Calculated properties

corundum-type In2O3 (R-3c) by LAK (remark: doubtful: it includes the strain energy of another functional's geometry) -> formation energy per atom -2.0 eV atom⁻¹ [observed: formation enthalpy = -925.92 kJ/mol (α, 298 K)]
InHg2 (1 0 0) surface (I4/mmm), 3.7-Å-thick slab by LDA (VWN) -> density of states within about 0.2 eV of the Fermi energy 0.569 states/eV per atom
ordered GaP0.5Sb0.5, (11-20)-oriented film, slab thickness ca. 8 Å, Miller indices {110} in the underlying cubic lattice, Bi substitution at the outermost Sb positions by PBE -> EA 3.7 eV
θ-CuAl2 (1 0 0) surface (I4/mcm), 6.1-Å-thick slab by PET-OMat-S (machine-learned potential) -> surface formation energy 1.2 J m⁻²
HfCoNiSi2 (C2/m), (010) surface, 7.4 Å film by PBEsol -> electron work function 4.7 eV
Sn2GeSi (Pmm2), As substituting for Sn (next to 2 Ge and 2 Sn), under +0.5% of biaxial strain in the (001) plane ({001} on the underlying tetragonal axes), 12.5% As by LDA -> length of lattice vector a 4.213 Å, unit-cell edge length b 4.266 Å, lattice parameter c 5.940 Å, average of the 4 shortest interatomic distances from the doping site 2.632 Å, relative variation of the volume per atom -1.012 %
GeCrTe3 (R-3), 2D slab, 2-layer-thick film by LDA -> ionization potential (IP) 5.2 eV
GeHf3Sn2N8 (Pm) by PBE -> mass per unit volume 7.156 g/cm³, mean distance to the closest neighbouring atom 2.007 Å, length of lattice vector a 8.255 Å, unit-cell edge length b 3.449 Å, lattice parameter c 8.813 Å, conventional-cell β 117.7 °
GeSi3C3Sn (P3m1), neutral Sn-on-Ge antisite, 32-atom simulation cell by r2SCAN -> density of states within about 0.4 eV of the Fermi energy 0.133 states/eV per atom
3R-tungsten disulfide (R3m) by r2SCAN+D3(BJ) -> length of lattice vector a 3.169 Å, lattice parameter c 18.58 Å [observed: a = 3.162, c = 18.35 Å (3R)]
GaAgCs2Cl6 (P-3m1) by PBE+D3(BJ) (remark: doubtful: it includes the strain energy of another functional's geometry) -> formation energy per atom -1.5 eV atom⁻¹
rock salt hafnium nitride (Fm-3m), neutral Hf vacancy, 54-atom simulation cell by r2SCAN -> mean outward NN displacement Δr around the defect 0.083 Å, largest displacement magnitude among host-lattice atoms 0.083 Å